Computed values

CuSnTeO6 (C2/c) by r2SCAN → E_form -1.2 eV per atom
Th3Pt4 (R-3) by r2SCAN → E_form -1.3 eV per atom
La3Y13O24 (P1) by r2SCAN → E_form -3.8 eV per atom
MgHfZn6 (Amm2) by r2SCAN → E_form -0.1 eV per atom
C14H8Mn2N12W (P-1) by r2SCAN+rVV10 → E_form 0.0 eV per atom
CsMgNiCl6 (C2) by r2SCAN+U+rVV10 → E_form -1.5 eV per atom
Zr5Ru4Ir (P4/mmm) by r2SCAN → E_form -0.7 eV per atom
AuZnGa2 (P2_1/m) by r2SCAN → E_form -0.1 eV per atom
Hg3ZrO2F6 (P-3m1) by r2SCAN+rVV10 → E_form -2.3 eV per atom
Cu6CoSnS8 (F-43m) by r2SCAN → E_form -0.4 eV per atom
Sc2Pt2Ga3Al (Cm) by r2SCAN → E_form -1.0 eV per atom
LaRuZn3 (P2_1/m) by r2SCAN → E_form -0.3 eV per atom
Zr6PdIn (Pm-3) by r2SCAN → E_form -0.3 eV per atom
LaY4Rh5 (P4/mmm) by r2SCAN → E_form -0.8 eV per atom
LaMgIn (Imma) by r2SCAN → E_form -0.5 eV per atom
Na3Sr2EuSb2As (Amm2) by r2SCAN+rVV10 → E_form -1.0 eV per atom
BiI2F (Immm) by r2SCAN+rVV10 → E_form -1.2 eV per atom
FeIr3Zn2 (Cmmm) by r2SCAN → E_form -0.2 eV per atom
(NH4)2RuCl6 (Fm-3m) by r2SCAN+rVV10 → E_form -0.8 eV per atom
Nb3WCr8 (P3m1) by r2SCAN → E_form 0.2 eV per atom
LaAg2Zn5 (Immm) by r2SCAN → E_form -0.2 eV per atom
KCeSeS (R3m) by r2SCAN+rVV10 → E_form -2.0 eV per atom
LaCuO3 (P21/c) by r2SCAN → E_form -2.1 eV per atom
V3OF11 (P2_1) by r2SCAN+U+rVV10 → E_form -2.9 eV per atom
MgRu2Al3 (P4/mmm) by r2SCAN → E_form -0.6 eV per atom
Ra4Ce3O10 (I4/mmm) by r2SCAN → E_form -3.3 eV per atom
ScHf2Zr5 (I4/mmm) by r2SCAN → E_form 0.1 eV per atom
LuGaTeO6 (P312) by r2SCAN → E_form -2.2 eV per atom
NiRh4Pt7 (P-3m1) by r2SCAN → E_form 0.0 eV per atom
LaMg2GeSi (I4mm) by r2SCAN → E_form -0.6 eV per atom
CsMnZrSe3 (Cmcm) by r2SCAN+rVV10 → E_form -1.4 eV per atom
TlLaHgTe3 (Cmcm) by r2SCAN+rVV10 → E_form -0.9 eV per atom